Within TASK, a Ge vacancy near the interface of SiO2 on Si0.5Ge0.5(001) strained to Si (3.7 Å into the Si0.5Ge0.5 from interface 1, at a site bonded to 1 Ge + 3 Si) (remark: one site in one model; the same calculation in HSE06 missed its lab check) is found to have a 0/-1 trap level above the Si0.5Ge0.5 valence band edge of 0.40 eV and a -1/-2 trap level above the Si0.5Ge0.5 valence band edge of 0.55 eV.